{"formula": "bond cleavage in CH3CH2I* yielding C2H5* and I* on the (111) facet of Rh after preadsorption of 1.9 C5H4Et per nm²", "case": "in-plane cell area 1.57 nm²", "xc": "harmonic transition-state theory on r2SCAN+rVV10//rev-vdW-DF2", "remark": "the same calculation in rev-vdW-DF2 missed its lab check on clean surfaces' barriers; the slab's lower magnetic state isn't used", "base-10 logarithm of the forward reaction rate constant in s⁻¹ at 200 °C": 9.6, "base-10 logarithm of the forward reaction rate constant in s⁻¹ at 300 °C": 10.2, "base-10 logarithm of the forward reaction rate constant in s⁻¹ at 400 °C": 10.7, "log10 of the backward rate constant in site⁻¹ s⁻¹ at 300 °C and unit coverages": -1.6}
{"formula": "bare Cu(110)", "case": "O atom (in ClMoO2; bonded to Mo, and to 2 Cu of the surface) of the adsorbed product of the step MoO2Cl2 → MoO2Cl* + Cl*, coverage 0.93 per nm²", "xc": "r2SCAN on r2SCAN+rVV10 geometries", "remark": "not fully relaxed in its magnetic state; the product may have lower forms", "ground-state QTAIM charge of O [e]": -1.00, "Bader atomic charge q(O) in the core-hole final state, hole charge counted [e]": -0.71, "gain in QTAIM electron population of the adsorbate due to the core hole (exaggerates the charge transfer)": 0.83}
{"formula": "layered hexagonal (held flat) AlN with Ca on 8.33% of the cation sites and Ti on 8.33% of the cation sites", "case": "clamped to the wurtzite phase's (0001) plane at -2% biaxial strain, one quasi-random Al40Ca4Ti4N48 cell", "xc": "r²SCAN", "remark": "not checked against measurements", "unit-cell parameter a [Å]": 3.120, "cell parameter c [Å]": 4.620}
{"formula": "F_O in amorphous In-Zn oxide (In:Zn = 1:3)", "xc": "HISS", "remark": "a learned potential made the glass; not checked against measurements; the sites that gave a value needn't be typical", "SD over sites of the energy of incorporation from ½F2 into an existing oxygen vacancy (charge 0 before, +1 after, Fermi level at the conduction band edge) [eV]": 0.34, "SD over sites of the energy of incorporation from ½F2 into an existing oxygen vacancy (charge +2 before, +1 after, Fermi level at the conduction band edge) [eV]": 0.41}
{"formula": "monoclinic zirconium oxide", "sg": "P2_1/c", "case": "As_O, oxygen site having 3 zirconium neighbours, mean distance 2.09 Å, excess of spin-up over spin-down worth 0 μB at charge +1 and 1 μB at charge 0, charge +1 relaxed to a metastable form", "xc": "HISS", "remark": "it has rearranged away from the named sites; a lower electronic state was found; one charge is never the lowest (negative U); the host also self-traps holes; such values missed their lab check", "0 K emission peak width (FWHM) for capture of a VBM hole by the 0 charge state [eV]": 0.48}
{"formula": "AlGaSe2Te monolayer (α-In2Se3 type, Se-Al-Te-Ga-Se bottom to top)", "case": "reversed state with the fourfold cation uppermost, in-plane lattice held at the polar value, polar state having the fourfold cation beneath", "xc": "GGA-PBEsol", "remark": "not checked against measurements; the polar form is unstable", "valence band maximum with respect to the top-surface vacuum level [eV]": -4.099, "conduction band edge E_c relative to the vacuum level on the upper side [eV]": -4.025}
{"formula": "amorphous GaZnO_x (Ga/Zn = 5/1)", "case": "O atom (neighbours Ga at 1.81 Å (which has 4 O), Ga at 1.90 Å (4 O), Zn at 1.93 Å (3 O); 2.77 Å from the defect) at an O vacancy holding one H (charge +1; as H on metal; the missing O was bonded to 2 Ga and 1 Zn; nearest metals Ga at 1.6 Å, Zn at 2.3 Å, Ga at 2.8 Å, Ga at 2.8 Å and Ga at 3.2 Å)", "xc": "HSE06 on r2SCAN geometries", "remark": "such values missed their lab check; a learned potential made the glass", "oxygen-17 quadrupolar coupling C_Q [MHz]": 5.43, "asymmetry parameter η of the electric field gradient tensor": 0.88}
{"formula": "CH3CH(CH3)C(CH3)CH3* dissociation to CH3C(CH3)C(CH3)CH3* + H* on the RuAl(110) surface exposing both Al and Ru", "xc": "RPBE//rev-vdW-DF2", "activation energy (E_a) relative to the adsorbed reactant state [eV]": 0.03}
{"formula": "amorphous Si40O70 (SiOₓ, x = 1.75)", "case": "reaction Si-Si + HBr → Si-Br + H-Si of one molecule with one Si-Si bond, at one 2.32 Å Si–Si bond selected for a low-lying TS, attacked centre linked to 3 O and 1 Si, leaving centre to 3 O and 1 Si with its back bonds at 104°, 114° and 115° to that bond", "xc": "PBE0-D3(BJ) on r2SCAN+rVV10 geometries", "remark": "barely checked against measurements; the glass is a bond-switching model; other bonds change too; probably about 0.2 eV too low, to judge by coupled cluster on molecules", "E_TS (vs. free gas + empty glass) [eV]": 0.91, "E_a (from the molecule's lowest state next to the bond) [eV]": 1.34}
{"formula": "a-In–Ga–Zn–O with cation ratio In:Ga:Zn = 1:3:2", "case": "In atom (bonded to 5 O; 3.29 Å from the defect) at interstitial H (charge +1; as a hydroxyl; nearest metals Ga at 2.4 Å, In at 2.5 Å, In at 2.5 Å, Zn at 2.7 Å and Ga at 2.9 Å)", "xc": "r²SCAN", "remark": "such values missed their lab check, which had only other elements; a learned potential made the glass", "¹¹⁵In NQCC (C_Q) [MHz]": 258, "asymmetry parameter η of the electric field gradient tensor": 0.59}
{"formula": "alpha-quartz SiO2", "sg": "P3221", "case": "S on O's site next to Sn on Si's site, net spin 0 μB at charge 0 and 1 μB at charge -1", "xc": "HSE", "offset ΔQ of the potential energy curve minima for charge states 0 and -1 [amu^½ Å]": 6.37, "largest atom displacement on changing charge state, 0/-1 [Å]": 0.77}
{"formula": "a bilayer of GaSe-type GaInTe2 (Te-Ga-In-Te from the bottom) on GaSe-type GaInTe2 (Te-In-Ga-Te from the bottom) in AbbA BaaB stacking", "case": "sites lettered from the bottom, anions in capitals", "xc": "DFT-LDA", "remark": "not checked against measurements", "computed electronic band gap [eV]": 0.70}
{"formula": "the seventh transition state in the aqueous cleavage of the Si-O bond of Si(NH2)2(OH)-OSiH3 (a cluster model of silicon oxynitride) by H3PO4 with H3O⁺", "case": "3 further explicit waters, etchant at 1 mol/L, its parts already together, associative path; at this point: H transfer", "xc": "ωB97M-V/SMD//B3LYP-D4", "Si-O Wiberg bond order (bond to the leaving group)": 0.47, "partial charge on the central Si from IAO population analysis [e]": 1.80, "IAO charge on the leaving O [e]": -0.91}
{"formula": "(0001) face of β-Si3N4 bearing 6.0 NH2 and 6.0 NH per 100 Å²", "case": "reaction N-ZrCl(NH2)2* + NH3 → N-Zr(NH2)3* + HCl (co-reactant's ligand exchange; following N-H* + ZrCl4 → N-ZrCl3* + HCl and then N-ZrCl3* + NH3 → N-ZrCl2(NH2)* + HCl and then N-ZrCl2(NH2)* + NH3 → N-ZrCl(NH2)2* + HCl; the grafted Zr is bonded to one N and three NH2 of the surface), in-plane supercell area of 1.50 nm²", "xc": "HSE06-D3(BJ)//r2SCAN+rVV10", "remark": "r2SCAN+rVV10 missed its lab check on barriers", "intrinsic activation energy (adsorbed state to transition state) [eV]": 0.84, "energy of the transition state with respect to the infinitely separated reactants [eV]": 0.35, "activation energy of the back reaction from an intermediate [eV]": 0.82, "largest energy rise from any state to any later state along the reaction coordinate, including product desorption [eV]": 2.23}
{"formula": "unpassivated θ-TaN(0001), Ta-terminated", "case": "ordered monolayer of the amine C10H6F17N (R-NH2 → RNH2*, R = 1H,1H,2H,2H-perfluorodecyl), 3.84 molecules per square nanometre, with 2 in the computational cell", "xc": "rev-vdW-DF2", "remark": "not checked against measurements", "φ (uncoated substrate) [eV]": 5.29}
{"formula": "amorphous InZnO_x (In/Zn = 1/5)", "case": "O atom (neighbours Zn at 1.89 Å (which has 4 O), Zn at 1.97 Å (4 O), Zn at 1.98 Å (4 O), Zn at 2.05 Å (4 O)), no defects, quench #5, broadening = 1 eV, energy calibrated to expt. ZnO peak", "xc": "r2SCAN with a full core hole", "remark": "such values missed their lab check; a learned potential made the glass", "E_onset (O K-edge, σ = 0.25 Mb) [eV]": 532.24, "intensity-weighted mean energy of the O K-edge absorption (528–548 eV) [eV]": 538.57, "photon energy of the 1st of 2 absorption maxima at the oxygen K edge [eV]": 534.8, "O K-edge NEXAFS peak energy (2nd peak out of 2) [eV]": 542.3}
{"formula": "zinc-blende gallium(III) arsenide", "case": "C_As–V_As center, charge -1, spin 1/2, about C1 symmetry, nucleus: Ga with 3 As at 2.50 to 2.61 Å and 1 Ga at 2.84 Å, 3.56 Å from the atom with the most spin", "xc": "DD-PBE0 on HSE06 geometries", "remark": "this charge is never the stable one", "spin-up minus spin-down electron count in the atom's Voronoi cell [electrons]": 0.047}
{"formula": "ordered Hf0.5Zr0.5O2", "sg": "P2_1", "case": "Ta_Hf, ordered alloy", "xc": "DD-RSH-CAM", "remark": "a further charge may be stable; the carriers may be the host's own; a charge may not be stable; this method missed its lab check", "q_min (lowest stable charge state) [e]": -5}
{"formula": "β-gallia", "case": "Hf_Ga–V_Ga center, 4-fold O-coordinated Ga site (mean distance 1.84 Å) and 4-fold O-coordinated Ga site (mean distance 1.84 Å), total magnetic moment 1 μB for q = -1 and 0 μB for q = -2, metastable configuration for q = -2", "xc": "HSE", "remark": "it has rearranged away from the named sites; one charge is never the lowest (negative U); the carrier changes its orbital on the way; such barriers missed their lab check, and real ones can be far lower", "classical electron-capture energy barrier from the crossing of the configuration-coordinate curves, initial charge -1 [eV]": 0.09, "non-radiative electron-capture barrier by Marcus theory, starting from charge state -1 [eV]": 0.12}
{"formula": "initially clean Cu2O(111) with 2.4 adsorbed HCl molecules per nm²", "case": "surface area of 1.24 nm² per cell", "xc": "HSE06//r2SCAN+rVV10", "remark": "a rebuilt layer, which a real surface needn't reach", "valence band edge of the top half of the slab, referenced to the vacuum level [eV]": -5.70, "lowest unoccupied state in the upper half of the slab, referenced to the vacuum level [eV]": -3.15}
{"formula": "a-In–Ga–Zn–O with cation ratio In:Ga:Zn = 2:3:1", "case": "O atom (bonded to 1 In, 2 Ga and 1 Zn at 1.83 to 2.42 Å), no defects, quench #7", "xc": "r²SCAN", "remark": "such values missed their lab check; a learned potential made the glass", "oxygen-17 quadrupolar coupling C_Q [MHz]": 4.24, "asymmetry parameter η of the electric field gradient tensor": 0.61}
{"formula": "a-In–Ga–Zn–O with cation ratio In:Ga:Zn = 2:1:3", "case": "O atom (bonded to 2 In and 2 Zn; 3.08 Å from the defect) at an O vacancy holding one H (charge -1; as H on metal; the missing O was bonded to 2 In and 1 Ga; nearest metals In at 1.9 Å, Ga at 1.9 Å, In at 2.4 Å, Zn at 2.6 Å and Zn at 3.3 Å)", "xc": "LAK on r2SCAN geometries", "remark": "such values missed their lab check; a learned potential made the glass; it may ionize in a larger cell; metals trap two of the electrons, and in HSE06 such forms are almost never as stable as charge +1", "oxygen-17 quadrupolar coupling C_Q [MHz]": 2.60}
{"formula": "first intermediate species in the mechanism by which HF2⁻ splits the Ti–O linkage of Ti(OH)3–OTi(OH)3 (a molecular cluster model of TiO2) in water", "case": "1 further explicit water, etchant at 1 mol/L, a path on which the metal first binds the new group; at this point: with the bond whole and a new group other than water on the metal", "xc": "B3LYP-D4/C-PCM", "titanium–oxygen separation along the bond to the leaving group [Å]": 1.807, "titanium–fluorine distance in the new bond [Å]": 1.818, "∠(new bond, bond to LG) [°]": 112}
{"formula": "tetragonal (P42/nmc) Hf0.5Zr0.5O2 with Sr on 3.12% of the cation sites and Ta on 6.25% of the cation sites", "case": "stress-free, one quasi-random Zr15Hf14Ta2SrO64 cell", "xc": "GGA-PBEsol", "remark": "the same calculation in r2SCAN+rVV10 missed its lab check; the tetragonal cell is distorted, and is tetragonal only on average", "relative energy (polar Pca2_1 phase = 0) [meV per formula unit]": 32.6}